Simulation summary

We ran DFT-HSE06 on an O vacancy with added 2 H near the interface of amorphous Al2O3 on β-Ga2O3(-201) (0.7 Å into the amorphous Al2O3 from interface 2) (remark: one site in one model; a lower structure may be missing; the passivant doesn't stay bonded at the defect; its depth differs with its charge; not checked against measurements) and found that its binding energy (positive if bound) relative to 2 free H atoms (Fermi level at the VBM of β-Ga2O3) is 10.72 eV and its binding energy (positive if bound) relative to 2 free H atoms (Fermi level at mid-gap of β-Ga2O3) is 6.53 eV. We ran HISS on V_O + 2 H near the a-La2O3/a-SiO2 interface (1.8 Å into the amorphous La2O3 from interface 1) (remark: one site in one model; a nearby site is lower; a lower state of another sort isn't counted; includes a wider rearrangement of the stack; not checked against measurements) and found that its −ΔE for the capture of 2 free H atoms, with q = +1 before and after capture is 5.58 eV.